Simulation summary

We ran LAK on r²SCAN geometries on an O atom (bonded to 1 In and 2 Ga; 3.22 Å from the defect) (the higher in coupling of 2 such) at interstitial H (charge -1; as H on metal; nearest metals Zn at 1.7 Å, In at 1.9 Å, Ga at 2.9 Å, In at 3.1 Å and Ga at 3.5 Å) in amorphous InGaZnO4 (cooled at 270 K/ps) (remark: such values missed their lab check; a learned potential made the glass; usually not the lowest form at this charge; includes a lasting rearrangement of the glass) and found that its ¹⁷O quadrupolar coupling constant C_Q is 4.71 MHz.